First-principles data

Task: estimate the r2SCAN meta-GGA result for an O atom (bonded to 1 In and 2 Ga; 2.39 Å from the defect) at an O vacancy holding one H (charge -1; as H on metal; the missing O was bonded to 1 In, 1 Ga and 1 Zn; nearest metals Zn at 1.6 Å, In at 2.0 Å, Ga at 2.5 Å, Zn at 3.1 Å and Zn at 3.5 Å) in amorphous InGaZnO₄ cooled from the melt at 270 K/ps (remark: not checked against measurements; a learned potential made the glass; it may ionize in a larger cell; metals trap two of the electrons, and in HSE06 such forms are almost never as stable as charge +1; includes a lasting rearrangement of the glass; without the cell's charged background, about 0.2 eV higher per unit of positive charge; with the core hole its sign may differ).
Answer: initial-state ΔBE(O 1s) vs. the O mean in the defect-free film 0.16 eV and initial-state contribution to the O 1s binding energy shift, referenced to the same atom with no defect present 0.20 eV